DFT results

Crystal; System; Method; Final-state La–O bond length (new bond) [Å]
SiO2(101) (α-cristobalite, 4.9 single silanols/nm²); reaction O-H* + La(iPrCp)3 → O-La(iPrCp)2* + iPrCpH (first ligand exchange), 1.63 nm² cell; r2SCAN+rVV10; 2.21